{"compound": "Sn2GeSi5", "space_group": "P-42m", "method": "SevenNet-0 (machine-learned potential)", "volume [Å^3/atom]": 23.8}
{"compound": "orthorhombic Lu₂MnNi₃Ge₄", "space_group": "C222", "method": "SevenNet-0 (machine-learned potential)", "transverse acoustic velocity vT in polycrystalline form [km/s]": 1.829, "Debye temperature (elastic) [K]": 244.5}
{"compound": "orthorhombic RbLi₂F₃", "space_group": "Immm", "system": "on the lattice of KLi2F3", "method": "DD-RSH-CAM", "calculated VBM–CBM gap [eV]": 13.90}
{"compound": "trigonal CdTiSeO₆", "space_group": "P312", "system": "on the lattice of CdTiTeO6", "method": "DFT-PBEsol", "remark": "without LO-TO splitting", "highest-frequency Γ mode without LO–TO splitting [cm⁻¹]": 640}